First-principles data

double perovskite Ca2ScSbO6
functional: r2SCAN
elastic modulus c11: 271 GPa
elastic modulus c12: 118 GPa
elastic modulus c13: 92.6 GPa
elastic modulus c22: 297 GPa
elastic modulus c23: 92.4 GPa
elastic modulus c33: 297 GPa

TaCoNiPt [No. 47]
functional: r2SCAN
mean Bader effective charge QB of Ta: 1.50 e
mean Bader effective charge QB of Co: -0.14 e
mean Bader effective charge QB of Ni: -0.20 e
mean Bader effective charge QB of Pt: -1.16 e

CaCd4O5 [No. 87]
functional: r2SCAN
first-neighbor distance r(Cd–O): 2.33 Å
first-neighbor distance r(Ca–O): 2.37 Å

La2PtSn3 [No. 25]
functional: r2SCAN
La 5d PDOS at EF (states/eV/La atom): 0.71
La 4f PDOS at EF (states/eV/La atom): 0.077
Pt 5d PDOS at EF (states/eV/Pt atom): 0.15
Sn 5s PDOS at EF (states/eV/Sn atom): 0.043
Sn 5p PDOS at EF (states/eV/Sn atom): 0.19

Sr2C2At [No. 15]
functional: r²SCAN+rVV10
reflectivity (450 nm): 12 %
reflectivity (550 nm): 13 %
reflectivity (633 nm): 15 %
reflectivity (650 nm): 15 %

LaAuGa2 [Cmcm]
functional: r2SCAN
Ga 4s electron count per atom (filled states): 1.1
occupied Ga 4s band center relative to the Fermi level: -6.61 eV
Ga 4p electron count per atom (filled states): 2.1
occupied Ga 4p band center relative to the Fermi level: -3.05 eV

C4H14MoN2S4 [No. 2]
functional: r²SCAN+rVV10
mean Bader effective charge QB of N: -1.13 e
mean Bader effective charge QB of H: 0.22 e
mean Bader effective charge QB of Mo: 1.64 e
mean Bader effective charge QB of C: 0.16 e
mean Bader effective charge QB of S: -0.79 e

La2MnGe4 [No. 38]
functional: r2SCAN
La 5d PDOS at EF (states/eV/La atom): 0.38
La 4f PDOS at EF (states/eV/La atom): 0.080
Mn 3d PDOS at EF (states/eV/Mn atom): 0.50
Ge 4s PDOS at EF (states/eV/Ge atom): 0.022
Ge 4p PDOS at EF (states/eV/Ge atom): 0.24

PdTeBr2 [No. 2]
functional: r²SCAN+SOC
r²SCAN bandgap including SOC: 0.81 eV

Sn4Bi3 [No. 166]
functional: r²SCAN+rVV10
remark: metallic, and in good metals electrons carry most of the heat
B/G ratio: 1.94
longitudinal elastic wave velocity (vl): 3.09 km s⁻¹
transverse sound velocity: 1.71 km s⁻¹
average sound speed v_avg: 1.90 km s⁻¹
Debye characteristic temperature: 181 K
κL,min: 0.37 W/(m K)

Sn2SiSe4 [P21/c]
functional: r²SCAN+rVV10
principal EFG component Vzz at the Si site: 0.53 ×10²¹ V/m²
(Vxx − Vyy)/Vzz at the Si site: 0.80

Y2ScAuO [P4/mmm]
functional: r2SCAN
real permittivity ε′ at 633 nm: 2.8
imaginary dielectric function ε2(633 nm): 17

GdAlO3 [R-3c]
functional: r2SCAN
slope of Eg versus pressure: 13.2 meV/GPa
calculated band gap volume deformation potential: -2.77 eV
calculated volume deformation potential of the minimum direct band gap: -3.01 eV
d ln μ/d ln V of the magnetic moment μ: 0.02
bulk modulus B: 210 GPa
expt.: GdAlO3 (perovskite, Pnma): bulk modulus = 203 GPa (isotropic aggregate)

RbEuCl3 [No. 161]
functional: HSE06
calculated smallest direct band-gap energy Eg,dir: 3.06 eV

ScAu3Zn2 [No. 164]
functional: r2SCAN
Sc 3d PDOS at EF (states/eV/Sc atom): 0.84
Au 5d PDOS at EF (states/eV/Au atom): 0.064
Zn 3d PDOS at EF (states/eV/Zn atom): 0.006

SrMg2PtSi [No. 107]
functional: r2SCAN
ratio of absorption cross-section to particle volume for a small sphere suspended in water at wavelengths of 400 to 700 nm: 18 μm²/μm³
ratio of absorption cross-section to particle volume for a small sphere suspended in water at wavelengths of 700 to 1350 nm: 5.3 μm²/μm³